Calculated properties

Ge in Si(001) (strain +3.5%, Δμ_Cl = −0.3 eV) by VASP (PBE) → surface energy per unit area 0.623 J/m², threshold chemical potential for clearing -0.905 eV, mean surface stress 0.132 N/m, separation from the nearest phase boundary 0.57 eV, energy change upon segregation ΔE_seg -0.0518 eV
Ge in Si(001) at +1% strain under As at Δμ = −0.05 eV by our DFT code (r2SCAN) → surface energy per unit area 0.491 J/m², threshold chemical potential for clearing -0.949 eV, mean surface stress 1.96 N/m, separation from the nearest phase boundary 0.90 eV, energy change upon segregation ΔE_seg -0.0291 eV